DFT results

At the LAK on r²SCAN geometries level, an In atom (with a share of the trapped electrons; neighbours O at 2.15, 2.23, 2.25 and 2.37 Å; nearest metal In at 3.02 Å; 3.83 Å from the defect) at interstitial H (charge -1; as a hydroxyl; nearest metals In at 2.6 Å, In at 2.8 Å, In at 2.8 Å, In at 2.8 Å and In at 3.2 Å) in amorphous In-Zn-O with In:Zn = 2:1 (remark: such values missed their lab check, which had only other elements; a learned potential made the glass; it may ionize in a larger cell; metals trap two of the electrons, and in HSE06 such forms are almost never as stable as charge +1; includes a lasting rearrangement of the glass) shows a C_Q (e²qQ/h) of ¹¹⁵In of -179 MHz and an asymmetry parameter η of the electric field gradient tensor of 0.62.